Task: estimate the DFT (r2SCAN) result for tetragonal Ti6IrPd in I4/mmm.
Answer: ε′(633 nm) -3.9 and imaginary part of the dielectric constant at a wavelength of 633 nm 21

Task: estimate the r²SCAN+rVV10 result for hexagonal Sr2Ag2BiAs in P-6m2.
Answer: Sr 4d projected DOS at the Fermi level (states/eV per Sr atom) 0.005, Ag 4d projected DOS at the Fermi level (states/eV per Ag atom) 0.004, Bi 6s projected DOS at the Fermi level (states/eV per Bi atom) 0.00, Bi 6p projected DOS at the Fermi level (states/eV per Bi atom) 0.035, As 4s projected DOS at the Fermi level (states/eV per As atom) 0.008 and As 4p projected DOS at the Fermi level (states/eV per As atom) 0.016

Q: What does DFT (r2SCAN) give for monoclinic AgAu2Zn4 in P21/m?
A: The interband contribution to ε_2 at 0.5 eV is 100, the interband contribution to ε_2 at 0.75 eV is 68, the interband contribution to ε_2 at 1 eV is 55, the interband contribution to ε_2 at 1.25 eV is 49, the interband contribution to ε_2 at 1.5 eV is 41 and the interband contribution to ε_2 at 2 eV is 29.

Task: estimate the r²SCAN+rVV10 result for orthorhombic Sr3Au4Bi4 in Immm.
Answer: interband contribution to ε_2 at 3 eV 14 and interband contribution to ε_2 at 5 eV 6.4

Task: estimate the DFT (r2SCAN) result for orthorhombic ScAgInSn in Pmmm.
Answer: principal EFG component V_zz at the In site 9.54 ×10²¹ V/m², η_Q(In) 0.77, unsigned quadrupole coupling constant (QCC) of In 178 MHz, In NQR frequency ν_NQR (highest line) 28.2 MHz, principal EFG component V_zz at the Sn site 21.5 ×10²¹ V/m² and η_Q(Sn) 0.28

Q: What does r²SCAN+rVV10 give for orthorhombic Cs2RbScBr6 in Pmmn?
A: The E_form is -2.0 eV per atom.

Q: What does DFT (r2SCAN) give for tetragonal CaPd2Sn2 in P4/nmm?
A: The unscreened Drude plasma energy is 5.26 eV, the smallest eigenvalue of the unscreened plasma frequency tensor is 3.63 eV, the energy of the lowest plasmon mode is 12.10 eV, the negative of the ratio of the real to the imaginary part of the permittivity at 633 nm is 1.3, the opaque-surface solar absorptance α_sol is 31 % and the visible light transmittance of a 10 nm film is 46 %.

Task: estimate the r²SCAN+rVV10 result for monoclinic CaCeBr6 in C2/m.
Answer: effective mass of holes at an angle of 3° to [10−1] 1.6 m_0, effective mass of holes at an angle of 3° to [101] 3.9 m_0 and hole eff. mass (b direction) 5.9 m_0

Task: estimate the r²SCAN+rVV10 result for RbNa2ScCl6 in C2.
Answer: principal EFG component V_zz at the Rb site -3.28 ×10²¹ V/m², η_Q(Rb) 0.27, unsigned quadrupole coupling constant (QCC) of Rb 10.6 MHz, Rb NQR frequency ν_NQR (highest line) 5.37 MHz, principal EFG component V_zz at the Sc site -0.103 ×10²¹ V/m² and η_Q(Sc) 0.04

Task: estimate the DFT (r2SCAN) result for hexagonal ZrMn3B2 in P6/mmm.
Answer: reflectance (λ = 450 nm) 47 %, reflectance (λ = 550 nm) 50 %, reflectance (λ = 633 nm) 51 % and reflectance (λ = 650 nm) 52 %

Q: What does DFT (r2SCAN) give for tetragonal MgPtAg2 in P4/mmm?
A: The average QTAIM atomic volume of Mg is 5.6 Å3, the average QTAIM atomic volume of Pt is 23.6 Å3 and the average QTAIM atomic volume of Ag is 18.1 Å3.

Q: What does DFT (r2SCAN) give for orthorhombic Rh6In5Ga in Cmmm?
A: The principal EFG component V_zz at the Ga site is -0.96 ×10²¹ V/m², the η_Q(Ga) is 0.51, the unsigned quadrupole coupling constant (QCC) of Ga is 3.98 MHz and the Ga NQR frequency ν_NQR (highest line) is 2.07 MHz.